{"formula": "barium magnesium titanium oxide (BaMg₂Ti₂O₇)", "sg": "Imm2, No. 44", "case": "free holes", "xc": "HSE06+SOC", "Seebeck coefficient at 300 K (doping 1e+18 per cm³) [μV/K]": 653, "Seebeck coefficient at 300 K (doping 1e+19 per cm³) [μV/K]": 455, "Seebeck coefficient at 300 K (doping 1e+20 per cm³) [μV/K]": 259, "Seebeck coefficient at 300 K (doping 1e+21 per cm³) [μV/K]": 81}
{"formula": "DyBi₂O₄Cl", "sg": "P4/mmm, No. 123", "case": "at 300 K", "xc": "r2SCAN", "median speed (heat carriers along the best direction) [km/s]": 2.0, "median lifetime (heat carriers along the best direction) [ps]": 13}